Q: What does HSE06 give for Co1 Cu2(11-20) (space group P-6m2) (6.2 Å slab)?
A: The calculated band gap E_g is 0.00 eV.

Q: What does SevenNet-0 (machine-learned potential) give for the (10-11) surface of V6Fe7 (space group R-3m) (3.9 Å film)?
A: The surface formation energy is 2.92 J m-2.

Task: estimate the WC result for a neutral tellurium vacancy (V(Te)) in a sheet of As1 Cl1 Te1 (36-site supercell) (remark: doubtful).
Answer: EA 4.72 eV

Task: estimate the BEEF-vdW result for substitutional zirconium on the scandium site (Zr(Sc)) in Al1 Lu2 O6 Sc1 (space group R3) (1/4 substitution).
Answer: total magnetic moment per cell 0.999 μB and largest atomic spin magnetic moment 0.241 μB

Task: estimate the r2SCAN+rVV10 result for substitutional yttrium on the lanthanum site (Y(La)) in La2 O5 Zr1 (space group Cmcm) (1/8 substitution).
Answer: ΔE_sub -0.40 eV

Task: estimate the r2SCAN+rVV10 result for the (100) surface of CaHOF (space group Pmn21) (7.0 Å film).
Answer: calculated minimum direct energy gap 4.957 eV

Task: estimate the HSE06+D3(BJ) result for substitutional titanium on the niobium site (Ti(Nb)) in Au1 Nb1 S3 (space group P2_1/m) (1/6 substitution).
Answer: calculated electronic gap between occupied and empty levels 0.000 eV

Task: estimate the r2SCAN-L result for Ge substituting for Si in CdSiP2 (space group I-42d) (1 in 8).
Answer: ΔE_sub 0.46 eV

Q: What does r²SCAN give for Al3 Ti2 Zn1(10-10) (space group P6_3/mmc) (4.4 Å slab)?
A: The surface formation energy is 1.73 J m-2.

Task: estimate the PBEsol result for the (101) surface of Fe4CoGa (space group P4/mmm) (10.8 Å film).
Answer: surface formation energy 2.46 J m-2

Q: What does r2SCAN+SOC give for Ta6 V7 (space group R-3m) (remark: doubtful: it includes the strain energy of another functional's geometry)?
A: The formation energy per atom is -0.10 eV atom⁻¹.

Q: What does r²SCAN give for the (10-10) surface of MnHfF6 (space group R-3) (8.3 Å film)?
A: The VBM depth below vacuum is 6.45 eV.